DFT results

1. CaMg2O8P2 (P-3, no. 147), (10-11) surface, 3.8 Å thick: AM05 VBM depth below vacuum 6.93 eV
2. Cl2CsFHg (P2_1/m, no. 11), (010) surface, 11.2 Å thick: LDA VBM depth below vacuum 6.46 eV